DFT results

Crystal & Symmetry & Functional & Crystal density [g/cc] & Energy above the convex hull of competing phases [meV/atom] \\
\hline
Na₂OsVO₆ & C2/m & HSE & 6.08 & 108 \\